First-principles data

Compound  Symmetry  Theory  Remark  Highest optical phonon frequency at Γ [cm^-1]
Ge3Sn  P-6m2  GFN1-xTB (tight binding)  without LO-TO splitting  240